Calculated properties

With r2SCAN, we obtain for AlGa7As4Sb4 (space group Pm) an energy of mixing from Ga2AsSb and Al2AsSb in the R3m structure of -4.346 meV/atom.